First-principles data

Compound & Space group & Theory & Nearest neighbours (Cu–Se) [Å] & Nearest neighbours (Ge–Se) [Å] & Nearest neighbours (Pd–Se) [Å] \\
\hline
Cu2PdGeSe4 & I-42m & r2SCAN & 2.39 & 2.41 & 2.49 \\